DFT results

compound & symmetry & case & theory & E_surf [J/m²] \\
\hline
Mo₄Ti & Fmmm & (010) surface plane, film thickness 6.8 Å & GGA-PBE & 2.7 \\